DFT results

Task: estimate the r²SCAN+SOC result for tetragonal BaScAs [No. 129].
Answer: density of states within about 0.4 eV of the Fermi energy 0.892 states/eV per atom

Q: What does r²SCANh give for C40 CrSi$_2$?
A: The calculated band gap is 1.2 eV.
As measured, it has a band gap of 0.35 eV (C40, single crystal).